compound & system & theory & remark & q(E$_F$ = E$_{VBM}$), In$_{0.5}$Ga$_{0.5}$As [e] & stable defect charge state at E$_F$ = E$_C$ of In$_{0.5}$Ga$_{0.5}$As [e] \\
\hline
interstitial O near the interface of Al2O3 on cation-terminated In0.5Ga0.5As(001) & 0.7 Å into the In0.5Ga0.5As from interface 2, the lower cation-terminated (001) face of In0.5Ga0.5As against Al2O3, bonded to 1 As + 1 In at charge +2, bonded to 1 Al + 1 Ga + 1 In at charge -2 & HSE06 & one site in one model; shallow levels aren't counted; includes a wider rearrangement of the stack; the defect moves or rebonds away from this site; a charge may be bound only by the small cell; its depth differs with its charge & 0.00 & -2 \\